* NbCrSnSrO₆ [No. 216]: PBEsol (remark: not the ground state) magnetic moment 0.30 μB/atom
* ScLuTa2O8 [P2]: r²SCAN theoretical band gap 4.60 eV